- monoclinic Ti$_7$PdSi$_8$ (Pm): MACE-MPA-0 (machine-learned potential) volume 14.7 Å³/atom
- hexagonal BaCaV$_2$O$_6$ (P$\bar{6}$m2), lattice fixed to that of BaCaMn$_2$O$_6$: PBE magnetic moment 0.10 μB/atom